[PBEsol] WAsO5 (space group Pnma): volumetric mass density = 5.266 g/cc, average nearest-neighbor distance ⟨dNN⟩ = 1.754 Å, unit-cell parameter a = 11.40 Å, unit-cell parameter b = 5.566 Å, lattice parameter c = 6.735 Å, average As-site bond length (4 nearest neighbors) = 1.711 Å
[PBEsol] wurtzite aluminum phosphide: volumetric mass density = 2.351 g/cc, average nearest-neighbor distance ⟨dNN⟩ = 2.367 Å, unit-cell parameter a = 3.862 Å, lattice parameter c = 6.340 Å, average P-site bond length (4 nearest neighbors) = 2.369 Å; vs measured: AlP (cubic, F-43m): density 2.4 g/cm³ (300 K)
[PBEsol] Zn3PSb (space group Cmme), under 16 GPa: volumetric mass density = 6.938 g/cc, average nearest-neighbor distance ⟨dNN⟩ = 2.343 Å, average Sb-site bond length (6 nearest neighbors) = 2.799 Å
[rev-vdW-DF2] AuGaO2 (space group P4mm): volumetric mass density = 8.525 g/cc, average nearest-neighbor distance ⟨dNN⟩ = 2.141 Å, unit-cell parameter a = 4.246 Å, lattice parameter c = 3.227 Å, average Au-site bond length (4 nearest neighbors) = 2.147 Å
[PBE] SnBrCl (space group P4/nmm): volumetric mass density = 4.263 g/cc, average nearest-neighbor distance ⟨dNN⟩ = 3.078 Å, unit-cell parameter a = 5.058 Å, lattice parameter c = 7.129 Å, average Sn-site bond length (8 nearest neighbors) = 3.095 Å
[r2SCAN] Ag3Bi2SbTe6 (space group P-3m1): volumetric mass density = 7.731 g/cc, average nearest-neighbor distance ⟨dNN⟩ = 3.048 Å, unit-cell parameter a = 4.398 Å, lattice parameter c = 20.89 Å, average Te-site bond length (6 nearest neighbors) = 3.080 Å
[PBEsol] CuCdZnO3 (space group P3m1): volumetric mass density = 6.196 g/cc, average nearest-neighbor distance ⟨dNN⟩ = 1.989 Å, unit-cell parameter a = 3.299 Å, lattice parameter c = 16.45 Å, average Cu-site bond length (4 nearest neighbors) = 1.969 Å
[r2SCAN] Ga2InSbAs2 (space group P3m1): volumetric mass density = 5.440 g/cc, average nearest-neighbor distance ⟨dNN⟩ = 2.548 Å, unit-cell parameter a = 4.214 Å, lattice parameter c = 10.44 Å, average In-site bond length (4 nearest neighbors) = 2.703 Å
[PBE] cubic perovskite potassium niobate: volumetric mass density = 4.582 g/cc, average nearest-neighbor distance ⟨dNN⟩ = 2.180 Å, unit-cell parameter a = 4.026 Å, average K-site bond length (3 nearest neighbors) = 2.847 Å; vs measured: density 4.634 g/cm³ (cubic perovskite, calculated from crystal structure), a = 4.02 Å (perovskite, cubic perovskite cell)
[PBE] NaSbSeTe (space group R3m): volumetric mass density = 4.972 g/cc, average nearest-neighbor distance ⟨dNN⟩ = 2.996 Å, unit-cell parameter a = 4.286 Å, lattice parameter c = 22.13 Å, average Sb-site bond length (6 nearest neighbors) = 3.006 Å
[r2SCAN] A15 niobium-germanium: volumetric mass density = 8.574 g/cc, average nearest-neighbor distance ⟨dNN⟩ = 2.648 Å, unit-cell parameter a = 5.144 Å, average Nb-site bond length (14 nearest neighbors) = 2.989 Å; vs measured: density 8.47 g/cm³ (β-W type, X-ray density), a = 5.13 Å (A15)
[PBEsol] Li3Au (space group Fm-3m): volumetric mass density = 5.910 g/cc
[rev-vdW-DF2] carbon (space group R-3m), R-3m (form 1) before relaxation: volumetric mass density = 2.217 g/cc, average nearest-neighbor distance ⟨dNN⟩ = 1.425 Å, unit-cell parameter a = 2.468 Å, lattice parameter c = 20.46 Å, d_min(C–any atom) = 1.425 Å; vs measured: C (phase not stated): density 2.26 g/cm³ (293 K)
[PBE+D3(BJ)] 3R-NbS2 (space group R3m): volumetric mass density = 4.704 g/cc, average nearest-neighbor distance ⟨dNN⟩ = 2.464 Å, unit-cell parameter a = 3.299 Å, lattice parameter c = 17.64 Å, average Nb-site bond length (6 nearest neighbors) = 2.465 Å; vs measured: density 4.4 g/cm³ (rhombohedral, 298 K), a = 3.33, c = 17.891 Å (rhombohedral)
[PBEsol] tin nitride (space group I-43d): volumetric mass density = 6.680 g/cc, average nearest-neighbor distance ⟨dNN⟩ = 2.058 Å, unit-cell parameter a = 7.428 Å, average Sn-site bond length (4 nearest neighbors) = 2.058 Å; vs measured: Sn3N4 (γ, spinel, Fd-3m): density 7.42 g/cm³
[PBE+D3(BJ)] PtSSe (space group P63mc): volumetric mass density = 8.618 g/cc, average nearest-neighbor distance ⟨dNN⟩ = 2.445 Å
[PBEsol] Pb2SeTe (space group R-3m): volumetric mass density = 8.363 g/cc, average nearest-neighbor distance ⟨dNN⟩ = 3.102 Å, unit-cell parameter a = 4.435 Å, lattice parameter c = 21.71 Å, average Pb-site bond length (6 nearest neighbors) = 3.137 Å
[PBE] BaCoSnS4 (space group I-4): volumetric mass density = 3.749 g/cc, average nearest-neighbor distance ⟨dNN⟩ = 2.460 Å, unit-cell parameter a = 7.995 Å, lattice parameter c = 6.142 Å, average S-site bond length (2 nearest neighbors) = 2.372 Å
[PBE] HfWSi4 (space group Amm2): volumetric mass density = 8.568 g/cc, average nearest-neighbor distance ⟨dNN⟩ = 2.544 Å, unit-cell parameter a = 3.612 Å, unit-cell parameter b = 3.610 Å, lattice parameter c = 14.11 Å, average W-site bond length (10 nearest neighbors) = 2.683 Å
[PBEsol] BaSrHfPbO6 (space group F-43m): volumetric mass density = 8.006 g/cc, average nearest-neighbor distance ⟨dNN⟩ = 2.240 Å, unit-cell parameter a = 8.369 Å, average Pb-site bond length (6 nearest neighbors) = 2.136 Å
[PBE] Cu2Zn3O5 (space group R3m): volumetric mass density = 5.535 g/cc, average nearest-neighbor distance ⟨dNN⟩ = 1.982 Å, unit-cell parameter a = 3.252 Å, lattice parameter c = 39.62 Å, average Cu-site bond length (4 nearest neighbors) = 1.977 Å
[PBE+D3(BJ)] In2PCl (space group R3m): volumetric mass density = 3.999 g/cc, average nearest-neighbor distance ⟨dNN⟩ = 2.651 Å, unit-cell parameter a = 4.216 Å, lattice parameter c = 23.96 Å, average Cl-site bond length (3 nearest neighbors) = 2.801 Å
[PBEsol] HfNbNi2 (space group P4/mmm): volumetric mass density = 10.92 g/cc, unit-cell parameter a = 3.078 Å
[PBE] B1 hafnium carbide: volumetric mass density = 12.52 g/cc, average nearest-neighbor distance ⟨dNN⟩ = 2.329 Å, unit-cell parameter a = 4.658 Å, average C-site bond length (6 nearest neighbors) = 2.329 Å; vs measured: density 12.67 g/cm³ (fcc), a = 4.64 Å